Calculated properties

compound; symmetry; functional; E_vac − E_F [eV]
(001)-oriented Hf8ON2 surface; C2/m, no. 12; DFT-r2SCAN; 3.94
(170)-oriented CaPtIn2 surface; Cmcm, no. 63; r2SCAN+rVV10; 3.47
(121)-oriented La4Cu surface; I4/m, no. 87; DFT-r2SCAN; 2.86
(001)-oriented Sc4Al2O surface; I4/mmm, no. 139; DFT-r2SCAN; 3.42